Simulation summary

We ran r2SCAN on ZrO$_2$ (polar orthorhombic, Pca2_1) co-doped with Al on 6.25% and Ge on 3.12% of cation sites, with charge-compensating vacancies on 1.56% of the O sublattice (σ = 0, Zr$_{29}$Al$_2$GeO$_{63}$ SQS (one configuration), homogeneous P reversal through Pbcm, O anions traversing the metal planes) (remark: the same calculation in r2SCAN+rVV10 missed its lab check; the polar phase is strongly distorted; real films switch at far lower fields) and found that its ideal coercive field from the steepest point of the switching energy profile, forward is 15.8 MV/cm and its backward-switching intrinsic E$_c$, from the steepest gradient of the energy–polarization path is 14.2 MV/cm.